First-principles data

| Crystal | Symmetry | System | Theory | Remark | Result |
|---|---|---|---|---|---|
| Ge monomer on bare TiC(100) | - | - | r2SCAN+rVV10 | this method missed its lab check on barriers | surface migration energy by the hopping mechanism, easiest direction 0.136 eV |
| HfZrO4 | Pc, #7 | (V_O + W_Hf) complex, polar orthorhombic phase, Hf and Zr in alternate (001) planes, charge -1, spin 1/2, on the O site with 1 Hf and 2 Zr at a mean 2.11 Å, about C1 symmetry, nucleus: Zr with 6 O at 2.15 to 2.40 Å and 1 W at 2.81 Å, 2.81 Å from the atom with the most spin | HSE06 hybrid DFT | this charge is never the stable one; the ground state is unsure | net spin within the atom's Voronoi cell -0.043 electrons; s-orbital spin population in the atom's PAW sphere -0.006 electrons; atomic p spin population ρp (PAW sphere) -0.001 electrons; d-orbital spin population in the atom's PAW sphere -0.028 electrons |
| clean Ta-terminated θ-TaN(0001) | - | ordered monolayer of the amine C10H6F17N (R-NH2 → RNH2*, R = 1H,1H,2H,2H-perfluorodecyl), 3.84 molecules per square nanometre, with 2 in the computational cell | rev-vdW-DF2 | not checked against measurements | Φ_bare 5.29 eV |
| amorphous In-Ga-Zn-O (In:Ga:Zn = 1:3:6) | - | O atom (bonded to 1 Ga and 2 Zn; to 1 In, 1 Ga and 2 Zn without the defect; 3.07 Å from the defect) at an O vacancy holding one H (charge +1; as H on metal; the missing O was bonded to 1 In, 1 Ga and 2 Zn; nearest metals Zn at 1.9 Å, Zn at 2.0 Å, Ga at 2.4 Å, In at 2.4 Å and Zn at 2.9 Å) | LAK on r2SCAN geometries | such values missed their lab check; a learned potential made the glass | ¹⁷O quadrupolar coupling constant C_Q 4.67 MHz |
| diamond-cubic Ge | Fd-3m | Sb on Ge's site next to a vacancy of Ge, at the measured lattice, charge 0, spin 1/2, about Cs symmetry, nucleus: Ge with 4 Ge at 2.45 to 2.49 Å, 5.98 Å from the atom with the most spin, mean of 2 alike | PBEsol on HSE06 geometries | another electronic state than HSE06's; the isotropic part lacks core polarization | ⁷³Ge Fermi contact hyperfine interaction -1.66 MHz; uniaxial part (A∥ − A_iso)/2 of the Ge-73 hyperfine tensor 0.12 MHz |
| reaction (Cp)* → cyclo[CCHCHCHCH]* + H* on Mo/N-terminated β-Mo2N(001) | - | - | harmonic transition-state theory on rev-vdW-DF2 | this method missed its lab check on barriers | lg(k_fwd/s⁻¹) at 200 °C 7.8; lg(k_fwd/s⁻¹) at 300 °C 8.8; lg(k_fwd/s⁻¹) at 400 °C 9.4; log10 kb (s⁻¹ per site, unit coverages) at 300 °C 5.8 |
| Hf migration in bulk Ru | - | - | r2SCAN meta-GGA | this method missed its lab check | Ea (diffusion, incl. any defect formation) 4.86 eV |
| cubic C | Fd-3m, #227 | (O_C + Mg_C) complex, charge +1, spin 3/2, about Cs symmetry, nucleus: C with 3 C at 1.47 to 1.51 Å and 1 Mg at 1.87 Å, 3.27 Å from the atom with the most spin, mean of 2 alike | HSE06 hybrid DFT | the ground state is unsure | smallest-magnitude principal value of the ¹³C hyperfine tensor 4.28 MHz; intermediate-magnitude principal value of the ¹³C hyperfine tensor 4.58 MHz; ¹³C hyperfine tensor eigenvalue with the largest absolute value 60.6 MHz; core-polarization contribution to the ¹³C isotropic hyperfine coupling constant -22.1 MHz |